Calculated properties

r²SCAN with spin-orbit coupling predicts that tetragonal SnHgAs2 in No. 122 has an E_inv (r2SCAN, negative for inverted bands) of -1.01 eV.
DFT (r2SCAN) predicts that the (001) surface of BiNbO4 in P-1 has an ionisation energy of 7.05 eV.